| Formula | Space group | Theory | Result |
|---|---|---|---|
| ordered In0.25Al0.75N(1 1 -1) | Cm, #8 | DFT-r2SCAN | specific surface energy 1.94 J/m2 |
| Cs2AgSbCl6 double perovskite | Fm-3m | rev-vdW-DF2 | theoretical VBM–CBM gap 1.27 eV |
| Gd2B4O9 | P-1, #2 | r²SCAN with the gap of HSE06, with independent particles | optical constant k of the film at 193 nm 0.00; n_film(193 nm) 1.93 |
| BiIn2O5 | C2/c | r²SCAN, with independent particles | optical constant k of the film at 248 nm 0.61; n_film(248 nm) 2.37 |
| MnFe2Co3 | P4/mmm | DFT-r2SCAN | net magnetization 2.33 μB per atom |
| Ba3CaSi8 | R32 | DFT-r2SCAN | shear modulus G 37 GPa; elastic modulus (E) 92 GPa |
| CaCuAs2 | Pnma, #62 | DFT-r2SCAN | superconducting gap variation over the Fermi surface (r2SCAN) 56 %; ξ_clean (r²SCAN) 252 nm; clean-limit London penetration depth (r2SCAN) 75 nm; r2SCAN-calculated λ × mean-squared phonon energy 130 meV²; logarithmic moment ω_log of the Eliashberg spectral function at the r2SCAN level 12.5 meV |
| SrBiS2F | P4/nmm, #129 | rev-vdW-DF2 | crystal density 5.52 g/cm3; decomposition energy ΔEd (compound minus competing phases) 4 meV atom⁻¹ |
| InSiSe3 | R-3, #148 | vdW-DF-cx | net magnetization 0.00 μB per atom |
| La2ZnRhO6(0 1 1) | P21/c, #14 | DFT-r2SCAN | specific surface energy 1.29 J/m2 |
| RbMoO(PO4)Cl | P4/nmm | Meep, on r²SCAN+U with the gap of HSE06 | ER of the wire-grid polarizer (WGP) at 248 nm 4.7 dB; wire grid polarizer transmission (248 nm) 78 % |
| Sc3Ir2In3 | P-62m, #189 | Eliashberg theory (on r²SCAN's linear response, with PBEsol's spin-orbit correction) | r2SCAN electronic specific heat coefficient γ, including any spin-orbit correction 17.88 mJ/(mol K²); anisotropic Eliashberg Tc with the r2SCAN functional (incl. SOC correction, if any) 1.5 K; electron-phonon mass enhancement parameter λ at the r2SCAN level, after any spin-orbit coupling correction 0.50; Tc from the isotropic Eliashberg equations using r2SCAN with any SOC correction applied 1.1 K; London magnetic penetration depth of the defect-free crystal (r2SCAN plus any SOC correction) 58 nm; coherence length ξ of the defect-free superconductor from r2SCAN, with any correction for spin-orbit interaction 371 nm |
| AlGeO2 | R-3m, #166 | r²SCAN with the coupling to phonons | r2SCAN electronic specific heat coefficient γ, including any spin-orbit correction 1.45 mJ/(mol K²) |
| BaNi2F6 | Pnma | r²SCAN+U | crystal density 4.89 g/cm3; decomposition energy ΔEd (compound minus competing phases) 32 meV atom⁻¹ |
| BaSr4O5 | C2/m | DFT-r2SCAN | lattice thermal conductivity κa at 300 K from r2SCAN BTE calculations 4.10 W m-1 K-1; κph(300 K) parallel to b from the Peierls–Boltzmann equation at the r²SCAN level 5.01 W m-1 K-1; κL along c at 300 K (r2SCAN-BTE) 3.84 W m-1 K-1; Λ at κ_cum/κL = 0.5 (r2SCAN phonon BTE, 300 K) 39.6 nm; isotopically pure average lattice thermal conductivity at 300 K (r2SCAN, BTE) 4.17 W m-1 K-1; relative weight of four-phonon processes in the scattering of heat-conducting phonons at 300 K (r2SCAN Boltzmann transport) 8.1 % |
| NaLi3(NH2)4 | I-4, #82 | a fit to the RPA's screening (on r²SCAN's bands) | inverse screening radius 1.27 Å⁻¹ |